{"formula": "additional Br atom in a-Ti₃₅Si₂₂N₄₃", "case": "single cell, lowest-energy site, Ti neighbors at 2.62, 2.72 and 2.74 Å, no ZPE", "xc": "RPBE on rescaled r²SCAN geometries", "remark": "not checked against measurements; a site's energy may be too low, if the glass itself settled; a most stable site has a host atom moved to another place, and a lower one may have been missed; a learned potential made the glass", "solution energy E_sol at the lowest-energy site (per atom, referenced to Br₂ gas) [eV]": -1.55}
{"formula": "additional Ar atom in a-Ti₃₅Si₂₂N₄₃", "case": "in one cell, at the most stable site, with nearby atoms N 2.68, N 2.69, Ti 2.69, N 2.74, Ti 2.97, N 3.01, Ti 3.01, Ti 3.03, N 3.04, N 3.05, Ti 3.05, Ti 3.44 Å away, without zero-point energy", "xc": "r²SCAN", "remark": "not checked against measurements; a most stable site has a host atom moved to another place, and a lower one may have been missed; a learned potential made the glass", "incorporation energy at the most stable site per atom, relative to Ar gas [eV]": 2.93}
{"formula": "additional O atom in a-WSi₂", "case": "single model, ground-state site, neighbours Si (1.68 Å), Si (1.71 Å), W (2.29 Å), ZPE not included", "xc": "PBEsol on rescaled r²SCAN geometries", "remark": "not checked against measurements; the glass itself settled at a site, which makes this unsure; a learned potential made the glass", "solution energy per atom at the energetically most favourable site, relative to spin-triplet O₂(g) [eV]": -2.40}
{"formula": "an extra N atom in amorphous Ta4N", "case": "mean over cells, without zero-point energy", "xc": "RPBE on rescaled r²SCAN geometries", "remark": "not checked against measurements; a learned potential made the glass", "solution energy E_sol at the lowest-energy site (per atom, referenced to N₂ gas) [eV]": -2.16}
{"formula": "additional O atom in a-Mo₃₆Si₁₈N₄₆", "case": "average over simulation cells, zero-point energy not included", "xc": "r²SCAN", "remark": "not checked against measurements; a most stable site has a host atom moved to another place, and a lower one may have been missed; a learned potential made the glass", "solution energy per atom at the energetically most favourable site, relative to spin-triplet O₂(g) [eV]": -3.53}
{"formula": "an extra N atom in amorphous Ta75Si25", "case": "in one cell, at the most stable site, with nearby atoms Ta 2.09, Ta 2.11, Ta 2.17, Ta 2.18, Ta 2.26, Ta 2.26 Å away, without zero-point energy", "xc": "RPBE on rescaled r²SCAN geometries", "remark": "not checked against measurements; a learned potential made the glass", "solution energy E_sol at the lowest-energy site (per atom, referenced to N₂ gas) [eV]": -2.23}
{"formula": "additional H atom in a-Ta₄N", "case": "single cell, lowest-energy site, Ta neighbors at 1.95, 1.98, 2.06 and 2.09 Å, no ZPE", "xc": "RPBE on rescaled r²SCAN geometries", "remark": "not checked against measurements; a learned potential made the glass", "solution energy E_sol at the lowest-energy site (per atom, referenced to H₂ gas) [eV]": -0.29}
{"formula": "additional He atom in a-TiN", "case": "in one cell, at the most stable site, with nearby atoms N 2.33, N 2.43, Ti 2.43, N 2.47, Ti 2.87, Ti 2.88, Ti 2.89, Ti 3.05 Å away, without zero-point energy", "xc": "PBEsol on rescaled r²SCAN geometries", "remark": "not checked against measurements; a learned potential made the glass", "incorporation energy at the most stable site per atom, relative to He gas [eV]": 0.58}
{"formula": "an extra He atom in amorphous Ti35Si22N43", "case": "in one cell, at the most stable site, with nearby atoms N 2.35, Ti 2.42, N 2.45, N 2.46, Si 2.57, N 2.61, Ti 3.02, Ti 3.07 Å away, without zero-point energy", "xc": "PBEsol on rescaled r²SCAN geometries", "remark": "not checked against measurements; the glass itself settled at a site, which makes this unsure; a most stable site has a host atom moved to another place, and a lower one may have been missed; a learned potential made the glass", "incorporation energy at the most stable site per atom, relative to He gas [eV]": 0.52}
{"formula": "additional O atom in a-W₂N", "case": "single cell, lowest-energy site, W neighbors at 2.03, 2.03, 2.10 and 2.35 Å, no ZPE", "xc": "RPBE on rescaled r²SCAN geometries", "remark": "not checked against measurements; a cell of the glass isn't fully settled; a most stable site has a host atom moved to another place, and a lower one may have been missed; a learned potential made the glass", "solution energy per atom at the energetically most favourable site, relative to spin-triplet O₂(g) [eV]": -2.39}
{"formula": "additional Cl atom in a-Ti₃₇Al₂₇C₃₆", "case": "in one cell, at the most stable site, with nearby atoms Al 2.30, Ti 2.41, Ti 2.57, Ti 2.71 Å away, without zero-point energy", "xc": "RPBE on rescaled r²SCAN geometries", "remark": "not checked against measurements; the glass itself settled at a site, which makes this unsure; a most stable site has a host atom moved to another place, and a lower one may have been missed; a learned potential made the glass", "solution energy E_sol at the lowest-energy site (per atom, referenced to Cl₂ gas) [eV]": -0.69}